reaction of Y(OH)2(H2O)–OY(OH)2(H2O) (model compound for Y2O3) with HF and the H3O⁺ ion that cleaves the Y–O linkage in water, microsolvated by 3 additional waters, etchant at 1 mol L⁻¹ with its components already associated, alternative to the lowest-energy path found, new group first adds to the metal | r2SCAN-D4/SMD//B3LYP-D4 (remark: this method missed its lab check; the metal has fewer neighbors than in many solids, so may react far more easily than its film; the metal may hold too few waters; ωB97M-V's barriers on metals are below measured ones; forms with a further bridge, which can be much lower, were left out) | Gibbs free energy barrier at 25 °C (largest rise from the reactants or any preceding minimum): 36.9 kJ/mol
aqueous-phase scission of the indium–nitrogen bond in In(OH)2(H2O)-NHIn(OH)2(H2O) (a molecular model for InN) by the HF2⁻ ion, 1 M etchant, 3 extra explicit solvent waters, competing path to the lowest found, bond from metal to incoming group forms first | PBE0-D3(BJ)/SMD//B3LYP-D4 (remark: this method missed its lab check; the metal has fewer neighbors than in many solids, so may react far more easily than its film; the metal may hold too few waters; ωB97M-V's barriers on metals are below measured ones; forms with a further bridge, which can be much lower, were left out) | Gibbs free energy barrier at 25 °C (largest rise from the reactants or any preceding minimum): 66.3 kJ/mol
the aqueous cleavage of the Hf-O bond of HfF3-OHf(OH)3 (a cluster model of HfO2) by H2O2 (keeping its O-O bond), 3 further explicit waters, etchant at 1 mol/L, a path on which the metal first binds the new group | ωB97M-V/C-PCM//B3LYP-D4 (remark: this method missed its lab check; the metal has fewer neighbors than in many solids, so may react far more easily than its film; the metal may hold too few waters; ωB97M-V's barriers on metals are below measured ones; forms with a further bridge, which can be much lower, were left out) | Gibbs free energy barrier at 25 °C (largest rise from the reactants or any preceding minimum): 69.0 kJ/mol | log₁₀(k_TST/s⁻¹) per bond (25 °C, [etchant] = 1 M): 0.7
Si–Si hydrolysis of SiHF2-SiH3 (silicon cluster model, aqueous, H3PO4-assisted), 3 additional explicit waters, etchant concentration 1 mol/L, associative mechanism, alternative to the lowest-energy path located | PBE0-D3(BJ)/SMD//B3LYP-D4 (remark: this method missed its lab check) | Gibbs free energy barrier at 25 °C (largest rise from the reactants or any preceding minimum): 101.4 kJ/mol
the aqueous cleavage of the B-O bond of BF2-OSi(OH)3 (a cluster model of borosilicate glass) by HF with HCl, 3 further explicit waters, etchant at 1 mol/L, its parts already together, an alternative to the lowest path found, associative path | PBE0-D3(BJ)/SMD//B3LYP-D4 (remark: this method missed its lab check; rough, as a constrained structure stands in for a saddle) | Gibbs free energy barrier at 25 °C (largest rise from the reactants or any preceding minimum): 73.1 kJ/mol
the aqueous cleavage of the Zn-Se bond of Zn(OH)(H2O)2-SeH (a cluster model of ZnSe) by HBr, 3 further explicit waters, etchant at 1 mol/L, its parts already together, an alternative to the lowest path found, direct path with no adduct | ωB97M-V/SMD//B3LYP-D4 (remark: this method missed its lab check; the metal has fewer neighbors than in many solids, so may react far more easily than its film; the metal may hold too few waters; ωB97M-V's barriers on metals are below measured ones) | Gibbs free energy barrier at 25 °C (largest rise from the reactants or any preceding minimum): 51.0 kJ/mol
rupture of the Ta–O bond of TaO(OH)2-OTaO(OH)2 (a molecular model of Ta2O5) on attack by acetic acid in water, 1 M etchant, 3 extra explicit solvent waters, competing path to the lowest found, bond from metal to incoming group forms first | LC-ωPBE-D3(BJ)/SMD//B3LYP-D4 (remark: this method missed its lab check; the metal has fewer neighbors than in many solids, so may react far more easily than its film; the metal may hold too few waters; ωB97M-V's barriers on metals are below measured ones; forms with a further bridge, which can be much lower, were left out) | Gibbs free energy barrier at 25 °C (largest rise from the reactants or any preceding minimum): 54.5 kJ/mol
the aqueous cleavage of the Ge-O bond of Ge(GeH3)3-OGeH3 (a cluster model of germanium's native oxide) by HCl, 3 further explicit waters, etchant at 1 mol/L, its parts already together, an alternative to the lowest path found, direct path with no adduct | ωB97M-V/C-PCM//B3LYP-D4 (remark: this method missed its lab check) | Gibbs free energy barrier at 25 °C (largest rise from the reactants or any preceding minimum): 29.4 kJ/mol